{"formula": "Ga₈N₂As₃PSb₂", "sg": "C2, No. 5", "xc": "PET-MAD-S 1.6 (machine-learned potential)", "shear modulus (VRH average) [GPa]": 48.44, "modulus of elasticity (Hill average) [GPa]": 120.3, "maximum phonon frequency at Γ (simulation cell) [cm^-1]": 520.5, "mixing energy relative to Ga₄NAs₂Sb and Ga₄NP₂Sb in the I4̄2m structure [meV per atom]": 1.551, "Poisson's ratio (Voigt–Reuss–Hill average)": 0.241, "polycrystalline longitudinal sound velocity [km s⁻¹]": 5.041}